CH$_{2}$CHCH$_{2}$ adsorbed on the Ir(111) surface
functional: rev-vdW-DF2
smallest bond length between C of the adsorbate and Ir of the surface: 2.15 Å
maximum C-H bond length within the adsorbate: 1.11 Å
internal C-C bond length of the adsorbate: 1.44 Å